Simulation summary

monoclinic HfO2 in P21/c, interstitial Ru, charge -1, spin 1/2, about C1 symmetry, nucleus: Ru with 4 O at 2.04 to 2.28 Å and 5 Hf at 2.59 to 2.76 Å, part of the defect and with the most spin by DD-PBE0 on HSE06 geometries (remark: not checked against measurements; this charge is never the stable one) → e²Qq/h for ¹⁰¹Ru 206 MHz